Computed values

a regular Si-Ge bond near the interface of SiO2 on Ge(001) (0.2 Å into the amorphous SiO2 from interface 2, total charge 0, reaction: Si-Ge + HF → Si-F + H-Ge) was studied in DFT-HSE06 (remark: one path at one site in one model; an end point may not be fully relaxed; not checked against measurements), where its energy change from the isolated neutral site and gaseous HF to the final state equals -0.35 eV.